Simulation summary

Within DFT (r2SCAN), Mg$_{5}$VRh$_{6}$ intermetallic (No. 65) is found to have a reflectance at 450 nm of 62 %, a reflectance at 550 nm of 61 %, a reflectance at 633 nm of 59 % and a reflectance at 650 nm of 59 %.
Rh$_{5}$Pt$_{2}$ intermetallic (No. 139) was studied in DFT (r2SCAN), where its shear modulus G equals 127 GPa, its elastic modulus equals 330 GPa, its Poisson ratio equals 0.30, its volumetric mass density equals 15.1 g cm⁻³, its hydrostatic bulk modulus equals 280 GPa and its Ranganathan–Ostoja-Starzewski anisotropy index equals 0.18.
HfZrCu$_{6}$ intermetallic (No. 148) was studied in DFT (r2SCAN), where its absolute value of the nuclear quadrupole coupling constant of zirconium equals 27.1 MHz, its maximum zirconium nuclear quadrupole resonance (NQR) frequency equals 8.14 MHz, its V$_{zz}$ at the Cu nucleus equals -4.07 ×10²¹ V/m², its (V$_{xx}$ − V$_{yy}$)/V$_{zz}$ at the Cu site equals 0.35, its absolute value of the nuclear quadrupole coupling constant of copper equals 21.6 MHz and its maximum copper nuclear quadrupole resonance (NQR) frequency equals 11.0 MHz.
Rb2CuPS4 (Fddd) was studied in r2SCAN+SOC, where its valence-band spin-splitting energy equals 0.00 meV, its coefficient α of the SOC-induced valence-band spin splitting equals 0.00 eV Å, its SOC-induced conduction-band spin splitting equals 0.00 meV and its conduction band spin splitting parameter α$_{c}$ equals 0.00 eV Å.
the francium sodium neptunium chloride Fr$_{2}$NaNpCl$_{6}$ (No. 225) was studied in r2SCAN+rVV10, where its N$_{v}$ at 300 K equals 1.6e+21 per cm³, its splitting between the top valence band and the next same-spin band equals 0.00 eV and its magnitude of the VBM offset between spin channels equals 2.89 eV.
the barium calcium tungsten oxide Ba$_{2}$CaWO$_{6}$ (No. 148) was studied in DFT (r2SCAN), where its band gap pressure coefficient equals 13.4 meV/GPa, its calculated band-gap deformation potential dE_g/d ln V equals -1.67 eV, its calculated rate of change of the minimum vertical gap with the natural logarithm of volume equals -1.67 eV and its hydrostatic bulk modulus equals 124 GPa.
Within hybrid DFT (HSE06), CoFeAlSe4 (P4122) is found to have a calculated band gap of 1.78 eV.
Within DFT (r2SCAN), La6PdGe2 (P-62m) is found to have a d ln μ/d ln V of the magnetic moment μ of 6.18 and a hydrostatic bulk modulus of 46.2 GPa.